DFT results

electron-impact ion-pair formation from gas-phase SnFCl giving SnF⁺ and Cl⁻ was studied in r2SCAN-D4//ωB97X-D3(BJ) (remark: not checked against measurements), where its thermochemical threshold energy at 0 K equals 7.86 eV. the reaction Ni(iPr-amd)2* → Ni(CH3CH(CH3)NC(CH3)NC(CH3)CH3)(iPr-amd)* + H* on Ni-terminated δ-Ni2Si(100) (axes b < a < c) (iPr-amd: N,N'-diisopropylacetamidinate) was studied in RPBE//rev-vdW-DF2 (remark: the barrier may be too low, as DFT didn't follow the whole path; the reactant is unbound in this method, so this means little), where its activation barrier from the adsorbed reactant equals 1.11 eV. the gas-phase dipolar dissociation e⁻ + GeH2(C2H4) → GeH2⁻ + C2H4⁺ + e⁻ was studied in ωB97M-V//ωB97X-D3(BJ) (remark: not checked against measurements), where its thermochemical threshold energy at 0 K equals 9.89 eV. Within PBE0-D3(BJ)/SMD//B3LYP-D4, silicon nitride Si-N hydrolysis (aqueous, H2PO4⁻-assisted, cluster model Si(NH2)3-NH2) (associative attack at 1 molar etchant, with 3 more water molecules included explicitly) (remark: this method missed its lab check) is found to have a Gibbs energy of the reactant complex relative to the separated reactants (25 °C) of -1.1 kJ/mol, a Gibbs energy of the first transition state relative to the separated reactants (Si-O forms, 25 °C) of 23.5 kJ/mol, a Gibbs energy of the first intermediate relative to the separated reactants (adduct, 25 °C) of -23.1 kJ/mol, a Gibbs energy of the second transition state relative to the separated reactants (2 H transfers, 25 °C) of -16.1 kJ/mol, a Gibbs energy of the second intermediate relative to the separated reactants (adduct, 25 °C) of -56.4 kJ/mol and a Gibbs energy of the third transition state relative to the separated reactants (Si-O forms, 25 °C) of 22.3 kJ/mol.